Computed values

r²SCAN+rVV10 gives AlCl3 (R-3) an effective mass of electrons of 1.21 m0.
DFT-PBEsol gives tetragonal Rh₄Pt₅Zn(110) surface (P4/mmm) (5.8-Å-thick slab) an electronic density of states near the Fermi level (within about 0.2 eV) of 1.585 states/eV per atom.